r²SCAN gives MgRu₂Al₃ (P4/mmm, #123) a mean Bader basin volume V_Bader of Mg of 6.2 Å³, a mean Bader basin volume V_Bader of Ru of 25.5 Å³ and a mean Bader basin volume V_Bader of Al of 10.4 Å³. HSE06 predicts that K₃ReS₄ (Cmc2₁, #36) has a calculated bandgap energy of 1.7 eV. r²SCAN gives GdIn₃ (Pm3̄m, #221) a 5p orbital population per In atom (occupied states) of 1.9 and an indium 5p band centre (filled states only, Fermi level at zero) of -3.03 eV. r²SCAN gives NaY(PO4)F (C2/m) an electron band mass of 0.53 m_e. r²SCAN gives La3Pt8Al (R3m) a plasma frequency ωp of 2.95 eV, an RMS Fermi velocity of 3.20 ×10⁵ m/s, an interconnect figure of merit ρλ of 19.8 ×10⁻¹⁶ Ω m², a minimum unscreened plasma frequency of 2.80 eV, a Drude plasma energy (maximum over directions) of 3.03 eV and a resistivity × MFP along the best axis of 18.5 ×10⁻¹⁶ Ω m². r²SCAN gives Ca₂NpTaN₅ (Cmc2₁, #36) a formation enthalpy of -1.4 eV/atom. r2SCAN+rVV10 gives La₈GeSe₄S₃ (R3̄m, #166) a bulk elastic modulus of 76 GPa. r²SCAN gives ordered Mg₀.₂Zn₀.₈Cu (P4/mmm, #123) an optical absorption per unit volume of a small spherical particle in water between 400 and 700 nm of 24 μm²/μm³ and an optical absorption per unit volume of a small spherical particle in water between 700 and 1350 nm of 0.61 μm²/μm³.